Relaxed structures from a DFT study of interstitial Cu near the interface of amorphous Al2O3 on amorphous InGaZnO4

They can include metastable forms and reference structures, such as a clean host or a free molecule. Learned potentials proposed many of the starting structures, and made any amorphous part.

A periodic cell (Al52CuGa20In20O158Zn20, charge +2, net moment 1 μB), relaxed in r2SCAN:
271
Lattice="11 0 0 0 11 0 0 0 25.6374" pbc="T T T"
O 7.569 9.488 0.226
O 0.273 9.919 0.245
Ga 8.304 3.761 0.312
In 2.58 3.95 0.505
Zn 6.946 0.261 0.685
Zn 3.546 0.539 0.673
O 5.7 7.194 0.671
In 9.405 9.093 1.049
Ga 5.693 5.306 1.086
O 8.972 5.337 1.101
In 3.575 7.515 1.089
O 5.847 3.232 1.186
In 10.951 6.144 1.164
O 1.388 7.723 1.15
O 3.839 5.386 1.346
O 9.09 2.668 1.608
Zn 10.995 2.901 1.636
O 3.335 9.827 1.622
O 0.415 0.976 1.744
O 3.094 2.196 1.659
Zn 1.456 9.65 1.843
O 0.939 4.478 2.192
O 5.824 0.293 2.374
O 9.632 7.558 2.544
O 8.782 10.615 2.459
Ga 5.783 2.128 2.586
O 6.388 5.561 2.885
Zn 8.444 5.83 2.947
Ga 10.353 0.321 3.075
O 4.284 7.703 3.111
Ga 2.834 2.022 3.45
Zn 8.836 2.897 3.494
O 0.389 9.748 3.504
In 4.258 9.888 3.511
O 7.146 2.114 3.844
O 1.017 6.714 3.751
O 4.583 2.699 3.917
Zn 4.969 4.706 3.97
Ga 1.337 4.872 3.984
Ga 10.716 8.007 3.977
In 7.344 10.924 4.108
O 2.921 0.384 4.238
O 9.356 4.561 4.259
Zn 2.837 7.136 4.254
In 6.012 7.323 4.314
O 1.639 3.015 4.384
O 10.102 1.49 4.484
O 6 9.389 4.503
O 3.204 5.212 4.615
O 7.917 6.906 5.006
Zn 1.577 10.203 5.041
O 2.923 8.832 5.149
Ga 5.71 2.443 5.507
O 8.73 10.068 5.46
O 6.155 4.253 5.565
Zn 0.126 2.959 5.662
O 10.649 8.173 5.79
O 6.552 0.902 5.944
O 0.853 4.901 5.928
In 8.267 4.996 5.945
O 5.089 6.825 6.197
In 9.729 0.568 6.433
In 2.794 4.076 6.422
In 8.64 8.247 6.568
O 4.15 2.396 6.657
Zn 0.285 6.547 6.692
O 0.785 10.773 6.738
In 3.838 8.271 6.939
Zn 2.746 0.925 7.066
O 9.728 2.646 7.054
O 1.512 2.531 7.198
O 9.416 6.309 7.35
O 4.128 10.373 7.318
Zn 5.688 5.366 7.378
O 1.702 7.678 7.619
In 6.315 10.809 7.644
O 7.446 4.467 7.818
O 7.04 8.818 7.807
Ga 0.753 9.285 7.849
O 8.397 0.443 8.096
O 4.004 4.561 8.16
In 8.051 2.567 8.518
Ga 4.358 2.655 8.621
O 10.071 9.057 8.644
O 6.046 1.878 8.694
In 0.209 3.029 8.773
Zn 8.686 5.515 8.979
O 3.284 1.104 9.107
O 4.173 8.275 9.054
Ga 3.84 10.177 9.224
O 1.899 9.736 9.338
O 5.939 6.037 9.456
Zn 2.125 7.659 9.592
In 6.282 8.153 9.635
O 10.9 1.177 9.677
O 9.415 3.796 9.7
O 5.672 10.344 9.818
In 9.336 10.89 9.888
O 1.614 3.89 10.039
Zn 1.617 0.506 10.096
Ga 4.37 5.234 10.081
O 8.272 7.04 10.2
Ga 9.899 7.935 10.185
O 4.382 3.377 10.432
O 0.363 6.909 10.41
Zn 6.109 1.19 10.555
O 8.055 1.471 10.568
O 3.022 6.398 10.711
Ga 2.76 3.013 11.282
Zn 6.996 5.818 11.334
O 9.756 9.431 11.305
In 1.087 5.314 11.558
O 2.155 1.361 11.711
In 9.245 2.682 11.733
O 3.422 9.306 11.787
O 5.164 5.747 11.924
Ga 4.184 7.427 11.908
O 5.925 8.311 11.954
O 5.218 1.172 12.223
O 10.907 3.634 12.337
O 8.272 4.822 12.437
Zn 5.023 10.261 12.39
O 2.615 4.247 12.654
O 10.136 0.843 12.801
Ga 0.958 1.158 13.064
Cu 9.316 6.313 13.083
Ga 9.952 9.344 13.146
O 8.488 7.958 13.279
Ga 2.345 9.062 13.313
Zn 4.249 4.847 13.44
O 0.543 8.313 13.44
O 7.84 2.249 13.546
O 3.252 7.303 13.464
Ga 5.96 2.055 13.605
O 0.073 5.716 13.612
Ga 6.739 8.377 13.718
O 5.926 3.878 13.912
O 1.618 10.69 13.911
Al 7.769 4.088 14.041
O 6.291 10.144 14.005
Al 0.065 3.948 14.136
O 0.917 2.401 14.355
Al 0.573 7.037 14.706
In 9.333 1.137 14.834
O 9.579 10.022 14.779
O 9.404 3.677 14.877
O 7.566 5.622 15.012
O 3.217 9.204 15.069
O 5.781 7.578 15.181
O 5.357 1.467 15.288
O 4.169 5.681 15.326
Al 3.681 7.479 15.287
O 1.992 6.72 15.621
Al 6.187 10.917 15.6
Al 2.058 10.406 15.66
O 3.116 3.386 15.779
Al 5.887 5.698 15.769
O 10.212 7.246 15.775
O 0.727 4.279 15.915
Al 1.447 2.503 16.073
Al 2.493 5.032 16.057
O 7.791 0.393 16.171
Al 8.605 6.54 16.217
O 2.305 0.993 16.292
Al 9.886 9.007 16.255
Al 4.638 2.747 16.377
O 8.19 8.316 16.384
O 0.603 9.607 16.357
O 10.568 1.878 16.532
Al 9.77 3.524 16.723
O 5.801 4.1 16.7
O 5.543 9.754 16.75
Al 6.524 8.241 16.915
O 8.936 5.098 17.213
O 8.078 2.785 17.294
O 6.743 6.395 17.311
O 3.978 7.644 17.272
Al 7.277 4.3 17.649
O 2.801 10.166 17.675
Al 7.884 1.118 17.783
O 2.517 5.212 17.823
O 4.352 1.946 17.903
Al 4.244 9.289 17.855
O 1.58 2.6 18.025
Al 2.684 1.067 18.131
Al 1.078 9.587 18.069
Al 2.767 6.862 18.348
O 10.187 9.098 18.42
O 10.353 3.51 18.502
O 6.485 0.495 18.647
Al 10.908 1.772 18.607
O 1.406 7.946 18.559
O 9.337 0.778 18.722
Al 1.185 4.298 18.673
O 6.706 8.483 18.701
O 0.91 0.204 18.8
O 0.139 5.742 18.872
Al 9.475 5.05 19.207
Al 7.209 6.786 19.157
Al 10.726 7.432 19.238
O 7.464 4.765 19.337
O 8.96 6.852 19.259
Al 5.144 1.514 19.471
O 4.554 9.339 19.643
Al 9.489 10.269 19.62
Al 6.382 9.953 19.811
O 3.371 0.903 19.864
O 3.474 6.721 19.954
O 0.467 1.916 20.413
O 6.009 2.806 20.45
O 1.895 4.236 20.356
O 5.956 6.393 20.356
O 8.012 10.131 20.492
Al 0.984 0.2 20.7
Al 6.153 4.628 20.812
Al 4.847 7.762 20.763
O 2.086 9.769 20.833
O 5.583 0.355 20.882
O 9.766 4.735 20.934
Al 3.772 10.491 20.945
O 0.113 7.493 20.97
O 10.468 10.338 21.04
Al 2.956 5.473 21.085
Al 1.292 2.989 21.484
O 6.205 8.782 21.462
O 4.386 4.571 21.651
Al 6.609 1.665 21.83
Al 0.05 5.803 21.809
Al 1.669 8.184 21.77
O 3.608 8.234 22.017
Al 7.6 9.616 22.14
O 1.813 6.287 22.155
O 8.276 2.349 22.255
O 7.196 4.861 22.312
Al 8.885 4.205 22.397
O 0.996 0.481 22.511
O 2.689 2.459 22.508
O 0.414 3.971 22.63
O 3.872 10.939 22.756
Al 4.143 3.366 22.931
Al 10.612 10.244 22.854
O 6.994 0.104 23.006
O 9.072 9.083 22.987
O 5.613 2.398 23.134
O 9.786 5.954 23.086
Al 2.465 0.851 23.304
O 0.774 8.868 23.27
O 5.029 6.443 23.612
Al 4.143 7.911 23.648
Al 6.584 5.764 23.721
Al 5.353 10.835 23.747
Al 9.278 7.47 23.772
Al 8.713 1.731 23.879
O 10.009 0.537 24.179
O 9.318 3.553 24.217
O 7.581 7.174 24.204
Al 0.108 3.938 24.334
O 5.358 9.129 24.255
O 4.063 3.478 24.698
O 2.828 8.053 24.781
O 2.145 0.526 24.963
Al 5.719 2.649 25.032
Al 1.045 8.403 25.015
O 6.697 4.614 25.11
O 5.201 0.813 25.241
O 7.507 1.959 25.187
O 1.003 5.153 25.219
O 10.273 7.669 25.233
Al 6.553 8.228 25.21
O 0.596 2.581 25.348
Al 0.442 0.748 25.502

A periodic cell (Al52CuGa20In20O158Zn20, charge +4, net moment 1 μB), relaxed in r2SCAN:
271
Lattice="11 0 0 0 11 0 0 0 25.6374" pbc="T T T"
Ga 8.32 3.708 0.083
O 7.601 9.44 0.173
O 0.276 9.881 0.257
In 2.631 3.985 0.532
Zn 3.5 0.547 0.723
O 5.774 7.163 0.7
Zn 6.849 0.063 0.851
In 9.426 9.058 1.034
Ga 5.728 5.277 1.108
In 3.633 7.528 1.107
O 5.796 3.197 1.177
O 9.029 5.202 1.16
In 0.032 6.128 1.193
O 1.432 7.712 1.155
O 3.88 5.4 1.368
Zn 0.122 2.879 1.597
O 9.16 3.006 1.611
O 3.334 9.819 1.639
O 0.259 0.964 1.695
O 2.994 2.197 1.676
Zn 1.46 9.622 1.859
O 0.98 4.473 2.193
O 5.74 0.28 2.438
O 8.713 10.606 2.411
O 9.641 7.503 2.507
Ga 5.804 2.128 2.6
O 6.42 5.535 2.887
Zn 8.438 5.842 3.022
Ga 10.295 0.274 3.085
O 4.301 7.71 3.121
Ga 2.841 2.038 3.491
O 0.35 9.727 3.48
Zn 8.889 2.91 3.56
In 4.221 9.889 3.563
O 7.227 2.072 3.748
O 1.028 6.705 3.704
O 4.603 2.696 3.917
Zn 4.979 4.723 3.981
Ga 1.337 4.873 4.004
Ga 10.711 7.968 3.967
In 7.328 10.925 4.143
O 2.871 0.388 4.25
O 9.399 4.582 4.28
Zn 2.851 7.121 4.265
In 6.022 7.344 4.319
O 1.611 3.021 4.386
O 10.095 1.484 4.459
O 5.979 9.407 4.549
O 3.204 5.199 4.604
O 7.933 6.91 4.976
Zn 1.524 10.186 5.049
O 2.891 8.834 5.132
O 8.756 10.082 5.437
Ga 5.684 2.477 5.545
O 6.183 4.264 5.543
Zn 0.148 2.974 5.692
O 10.644 8.162 5.765
O 6.589 0.964 5.932
O 0.861 4.939 5.945
In 8.297 5.01 5.971
O 5.038 6.837 6.144
In 9.728 0.585 6.438
In 2.791 4.129 6.456
O 4.132 2.418 6.636
In 8.651 8.265 6.565
Zn 0.277 6.575 6.738
O 0.768 10.789 6.743
In 3.837 8.308 6.928
Zn 2.738 0.952 7.049
O 9.736 2.666 7.044
O 1.516 2.558 7.207
O 4.124 10.418 7.285
Zn 5.69 5.423 7.353
O 9.394 6.339 7.363
O 1.695 7.721 7.626
In 6.324 10.852 7.627
O 7.022 8.857 7.743
O 7.446 4.467 7.81
Ga 0.756 9.329 7.899
O 8.42 0.461 8.111
O 4.022 4.57 8.145
In 8.074 2.592 8.509
O 6.067 1.899 8.643
Ga 4.389 2.696 8.59
O 10.08 9.081 8.684
In 0.222 3.061 8.78
Zn 8.577 5.583 9.003
O 4.157 8.335 9.04
O 3.31 1.163 9.098
Ga 3.845 10.231 9.193
O 5.941 6.149 9.267
O 1.911 9.797 9.345
Zn 2.163 7.673 9.584
In 6.29 8.198 9.584
O 10.919 1.229 9.725
O 9.436 3.867 9.69
O 5.678 10.396 9.788
In 9.36 10.922 9.915
O 1.668 3.882 10.031
Zn 1.65 0.571 10.09
Ga 4.53 5.287 10.075
O 8.29 7.123 10.2
Ga 9.948 7.974 10.261
O 4.508 3.422 10.407
O 0.412 6.923 10.422
Zn 6.126 1.254 10.52
O 8.073 1.535 10.565
O 3.092 6.393 10.688
Ga 2.892 3.042 11.229
O 9.854 9.489 11.36
In 1.173 5.307 11.521
O 2.279 1.396 11.71
In 9.202 2.852 11.671
Zn 7.188 6.208 11.69
O 3.388 9.347 11.74
Ga 4.199 7.471 11.843
O 5.291 5.835 11.872
O 5.856 8.443 11.891
O 5.23 1.191 12.19
Zn 5.053 10.293 12.271
O 0.022 3.447 12.353
O 8.364 4.766 12.507
O 2.699 4.25 12.624
O 10.18 0.865 12.77
Ga 0.949 1.457 12.921
O 8.025 7.453 13.07
Ga 10.537 9.925 13.053
Cu 9.388 6.29 13.294
O 0.636 8.318 13.35
Ga 2.392 9.069 13.255
Zn 4.316 4.923 13.381
O 0.186 5.656 13.521
O 3.357 7.327 13.46
Ga 5.937 2.046 13.599
O 7.822 2.224 13.588
Ga 6.616 8.368 13.721
O 1.333 10.693 13.756
O 5.903 3.866 13.902
O 6.231 10.126 14.041
Al 0.079 3.931 14.14
Al 7.748 4.052 14.06
O 0.934 2.401 14.423
O 9.451 10.018 14.528
Al 0.634 7.029 14.56
In 9.281 1.17 14.832
O 9.417 3.678 14.874
O 3.079 9.244 15.039
O 7.491 5.521 15.1
O 5.348 1.471 15.293
Al 3.659 7.495 15.29
O 5.72 7.574 15.253
O 4.115 5.666 15.353
O 10.095 7.21 15.412
Al 1.858 10.416 15.54
O 1.958 6.725 15.599
Al 6.167 10.921 15.619
Al 5.818 5.683 15.822
O 3.07 3.378 15.855
O 0.67 4.285 15.934
Al 9.775 8.979 15.893
Al 1.435 2.489 16.127
Al 2.437 5.029 16.069
O 7.793 0.377 16.199
Al 8.573 6.504 16.156
O 2.224 0.923 16.277
O 8.186 8.281 16.349
O 0.423 9.604 16.295
Al 4.618 2.74 16.379
O 10.555 1.896 16.581
Al 9.839 3.598 16.71
O 5.76 4.091 16.765
O 5.522 9.76 16.789
Al 6.514 8.243 16.929
O 9.006 5.169 17.233
O 8.121 2.836 17.291
O 6.737 6.387 17.349
O 3.917 7.655 17.258
Al 7.297 4.344 17.621
O 2.695 10.092 17.725
Al 7.898 1.164 17.788
O 2.325 5.242 17.845
O 4.316 1.857 17.856
Al 4.186 9.3 17.851
O 1.582 2.561 18.05
Al 0.932 9.542 18.026
Al 2.64 0.985 18.119
Al 2.705 6.878 18.319
O 1.245 7.831 18.413
O 10.432 3.617 18.515
Al 10.904 1.778 18.603
O 10.155 9.102 18.566
O 6.504 0.527 18.674
O 6.767 8.488 18.712
O 0.863 0.173 18.802
O 9.319 0.846 18.784
Al 1.204 4.233 18.817
Al 7.22 6.78 19.166
O 7.458 4.749 19.337
Al 10.662 7.472 19.299
Al 5.113 1.515 19.424
Al 9.411 4.964 19.385
O 8.976 6.782 19.365
O 0.171 5.71 19.649
O 4.58 9.355 19.637
Al 9.482 10.321 19.658
Al 6.407 9.959 19.801
O 3.371 0.903 19.859
O 3.491 6.73 19.884
O 0.495 1.908 20.408
O 5.929 2.828 20.431
O 2.067 4.098 20.382
O 5.963 6.398 20.365
O 8.011 10.166 20.544
Al 1.017 0.19 20.691
Al 4.844 7.766 20.736
Al 6.102 4.641 20.805
O 5.585 0.362 20.91
O 0.153 8.01 20.939
O 2.17 9.811 20.891
O 9.615 4.351 21.03
Al 2.955 5.498 21.036
Al 3.824 10.537 20.955
O 10.502 10.322 21.065
Al 1.414 2.872 21.513
O 6.194 8.782 21.463
Al 0.039 5.474 21.648
O 4.368 4.62 21.7
Al 6.494 1.699 21.772
Al 1.75 8.269 21.834
O 1.653 6.381 21.878
O 3.625 8.115 22.041
Al 7.616 9.534 22.147
O 8.174 2.136 22.313
O 7.128 4.743 22.315
Al 8.697 3.882 22.415
O 1.002 0.515 22.518
O 2.79 2.366 22.526
O 0.603 3.966 22.606
O 9.95 6.158 22.803
O 3.901 10.865 22.797
Al 10.644 10.22 22.873
Al 4.158 3.374 22.96
O 9.105 9.067 22.969
O 5.598 2.344 23.16
O 7.046 10.989 23.153
Al 2.487 0.789 23.339
O 0.847 8.912 23.32
Al 6.63 5.715 23.721
O 5.08 6.395 23.68
Al 9.368 7.452 23.71
Al 4.179 7.843 23.675
Al 8.368 1.151 23.817
Al 5.345 10.755 23.823
O 9.324 3.82 24.119
O 9.935 0.397 24.163
O 7.662 7.108 24.173
Al 0.119 3.933 24.283
O 5.384 9.053 24.277
O 4.076 3.459 24.72
O 2.854 7.991 24.785
O 2.117 0.506 24.992
Al 1.076 8.374 25.041
Al 5.697 2.584 25.071
O 6.719 4.589 25.121
O 7.538 1.931 25.191
O 1.036 5.1 25.223
O 10.305 7.603 25.23
Al 6.609 8.141 25.186
O 5.21 0.754 25.295
O 0.459 2.522 25.271
Al 0.381 0.713 25.477

A periodic cell (Al52CuGa20In20O158Zn20, charge +4, net moment 1 μB), relaxed in r2SCAN:
271
Lattice="11 0 0 0 11 0 0 0 25.6374" pbc="T T T"
Ga 8.327 3.713 0.073
O 7.603 9.435 0.163
O 0.278 9.874 0.238
In 2.641 3.98 0.53
Zn 3.496 0.543 0.704
O 5.781 7.167 0.702
Zn 6.806 0.027 0.84
In 9.428 9.049 1.026
Ga 5.731 5.279 1.113
In 3.637 7.528 1.093
O 1.433 7.706 1.14
O 5.79 3.187 1.181
O 9.033 5.199 1.163
In 0.038 6.12 1.192
O 3.882 5.402 1.363
Zn 0.127 2.866 1.58
O 9.165 3.006 1.605
O 3.341 9.81 1.623
O 0.252 0.95 1.682
O 2.984 2.187 1.671
Zn 1.464 9.618 1.84
O 0.985 4.455 2.195
O 5.738 0.265 2.439
O 8.728 10.571 2.431
O 9.643 7.492 2.502
Ga 5.823 2.115 2.604
O 6.418 5.521 2.898
Zn 8.441 5.828 3.028
Ga 10.306 0.26 3.087
O 4.307 7.698 3.119
Ga 2.841 2.022 3.486
O 0.368 9.714 3.474
Zn 8.905 2.889 3.556
In 4.232 9.876 3.551
O 7.252 2.036 3.74
O 1.03 6.689 3.691
O 4.608 2.671 3.921
Zn 4.987 4.697 3.993
Ga 1.348 4.857 4.001
Ga 10.718 7.96 3.953
In 7.335 10.905 4.149
O 2.874 0.366 4.227
Zn 2.846 7.113 4.244
O 9.391 4.564 4.286
In 6.012 7.318 4.342
O 1.634 3.01 4.415
O 10.115 1.466 4.468
O 3.215 5.196 4.615
O 5.984 9.383 4.553
O 7.925 6.879 4.989
Zn 1.536 10.173 5.046
O 2.9 8.815 5.132
O 8.749 10.083 5.471
Ga 5.637 2.446 5.574
O 6.17 4.222 5.565
Zn 0.135 2.977 5.702
O 10.637 8.152 5.751
O 6.543 0.933 5.931
O 0.861 4.936 5.932
In 8.286 4.971 5.979
O 5.065 6.811 6.201
In 9.726 0.59 6.464
In 2.776 4.117 6.463
In 8.648 8.244 6.556
O 4.091 2.403 6.671
Zn 0.285 6.573 6.721
O 0.79 10.786 6.746
In 3.83 8.289 6.93
O 9.687 2.683 7.027
Zn 2.69 0.931 7.096
O 1.486 2.577 7.249
O 4.12 10.389 7.315
Zn 5.682 5.384 7.404
O 9.414 6.312 7.359
O 1.684 7.722 7.624
In 6.313 10.811 7.629
O 7.422 4.48 7.835
O 7.026 8.813 7.76
Ga 0.752 9.331 7.908
O 8.381 0.454 8.112
O 3.997 4.566 8.182
In 8.02 2.568 8.523
Ga 4.335 2.658 8.635
O 6.017 1.874 8.681
O 10.062 9.099 8.67
In 0.175 3.061 8.811
Zn 8.662 5.524 8.993
O 4.168 8.284 9.037
O 3.277 1.109 9.113
Ga 3.848 10.187 9.229
O 1.912 9.758 9.374
O 5.921 6.059 9.469
O 10.889 1.153 9.594
Zn 2.143 7.694 9.589
In 6.282 8.162 9.597
O 9.373 3.792 9.705
O 5.689 10.327 9.81
In 9.31 10.916 9.941
Zn 1.602 0.536 10.09
O 1.532 3.926 10.126
Ga 4.375 5.238 10.109
O 8.264 7.053 10.182
Ga 9.879 7.964 10.195
O 4.366 3.376 10.442
O 0.377 6.993 10.437
Zn 6.074 1.183 10.546
O 8.014 1.484 10.579
O 3.032 6.43 10.714
Ga 2.742 3.043 11.282
Zn 6.947 5.924 11.357
O 9.653 9.422 11.364
In 1.205 5.467 11.602
O 2.12 1.402 11.695
In 9.121 2.763 11.752
O 3.52 9.297 11.797
O 5.114 5.72 11.951
Ga 4.214 7.421 11.95
O 6.016 8.22 11.985
O 5.235 1.093 12.236
O 10.561 4.107 12.373
O 8.014 4.706 12.401
Zn 5.175 10.174 12.418
O 2.588 4.247 12.671
O 10.137 1.114 12.765
Cu 9.523 5.79 12.838
Ga 0.959 1.201 13.071
Ga 9.885 9.05 13.169
O 8.623 7.602 13.342
Ga 2.392 9.121 13.288
Zn 4.217 4.827 13.48
O 3.24 7.314 13.486
O 0.618 8.371 13.451
Ga 5.923 2.01 13.614
O 7.796 2.239 13.638
O 0.3 5.827 13.695
Ga 6.877 8.235 13.745
O 1.651 10.752 13.888
O 5.824 3.811 13.992
O 6.433 10.031 14.023
Al 7.67 4.068 14.08
Al 0.069 4.074 14.178
O 0.935 2.535 14.283
O 9.545 10 14.686
In 9.327 1.127 14.789
Al 0.661 7.157 14.759
O 9.391 3.797 14.867
O 7.488 5.584 15.059
O 3.231 9.244 15.063
O 5.771 7.554 15.2
O 5.359 1.393 15.296
Al 3.703 7.51 15.289
O 4.132 5.688 15.363
Al 2.054 10.44 15.622
Al 6.257 10.871 15.585
O 2.028 6.796 15.735
O 3.096 3.414 15.81
Al 5.835 5.701 15.827
O 10.273 7.308 15.802
Al 1.432 2.54 16.046
O 0.697 4.317 15.953
Al 2.466 5.063 16.09
Al 8.68 6.536 16.06
O 7.844 0.394 16.195
Al 9.847 9.048 16.222
O 2.274 1.018 16.273
Al 4.646 2.741 16.328
O 8.164 8.268 16.31
O 0.573 9.668 16.308
O 10.572 1.938 16.508
Al 9.804 3.617 16.694
O 5.787 4.086 16.73
O 5.587 9.755 16.766
Al 6.519 8.205 16.92
O 8.976 5.2 17.213
O 8.121 2.868 17.295
O 4.001 7.684 17.278
O 6.659 6.374 17.386
Al 7.292 4.389 17.616
O 2.786 10.171 17.67
Al 7.907 1.196 17.768
Al 4.256 9.334 17.835
O 4.349 1.93 17.851
O 2.372 5.257 17.865
O 1.582 2.601 18.036
Al 1.051 9.591 18.006
Al 2.688 1.083 18.095
Al 2.749 6.909 18.292
O 1.304 7.898 18.444
O 10.12 9.131 18.355
O 10.426 3.635 18.491
Al 10.93 1.807 18.578
O 6.521 0.552 18.66
O 9.349 0.861 18.738
O 6.779 8.503 18.706
O 0.893 0.189 18.788
Al 1.204 4.266 18.79
Al 7.221 6.794 19.156
Al 10.675 7.488 19.224
O 7.47 4.777 19.341
O 8.985 6.821 19.339
Al 5.143 1.553 19.41
Al 9.413 4.994 19.355
O 0.175 5.74 19.591
O 4.598 9.391 19.626
Al 9.497 10.321 19.577
O 3.398 0.946 19.84
Al 6.426 9.98 19.782
O 3.517 6.751 19.871
O 0.498 1.916 20.396
O 5.949 2.858 20.426
O 2.052 4.127 20.371
O 5.985 6.425 20.386
O 8.045 10.171 20.505
Al 1.033 0.202 20.663
Al 4.857 7.791 20.724
Al 6.115 4.667 20.804
O 5.611 0.393 20.897
O 0.141 8.066 20.867
O 2.196 9.833 20.86
Al 3.847 10.573 20.93
O 9.633 4.377 21.003
Al 2.964 5.518 21.013
O 10.526 10.289 20.99
Al 1.411 2.896 21.493
O 6.201 8.819 21.453
Al 0.047 5.494 21.622
O 4.366 4.631 21.695
Al 6.51 1.73 21.762
O 1.65 6.403 21.836
Al 1.751 8.281 21.787
O 3.629 8.124 22.027
Al 7.634 9.557 22.116
O 8.191 2.159 22.303
O 7.14 4.754 22.316
Al 8.719 3.911 22.399
O 0.994 0.498 22.49
O 2.778 2.371 22.512
O 0.601 3.982 22.596
O 9.951 6.175 22.772
Al 10.647 10.21 22.834
O 3.908 10.883 22.775
Al 4.154 3.376 22.948
O 9.114 9.073 22.939
O 7.062 0.001 23.137
O 5.6 2.352 23.151
Al 2.479 0.787 23.315
O 0.847 8.903 23.287
Al 6.634 5.719 23.72
O 5.09 6.414 23.689
Al 9.37 7.46 23.692
Al 4.178 7.855 23.66
Al 8.378 1.165 23.803
Al 5.356 10.766 23.798
O 9.94 0.393 24.135
O 9.332 3.847 24.111
O 7.669 7.112 24.166
Al 0.126 3.934 24.275
O 5.383 9.066 24.268
O 4.077 3.456 24.711
O 2.854 7.996 24.772
O 2.115 0.504 24.97
Al 1.075 8.368 25.017
Al 5.704 2.59 25.065
O 6.716 4.594 25.126
O 7.545 1.951 25.171
O 1.044 5.092 25.225
O 10.307 7.599 25.213
Al 6.605 8.139 25.171
O 5.218 0.754 25.283
O 0.449 2.513 25.255
Al 0.375 0.703 25.457
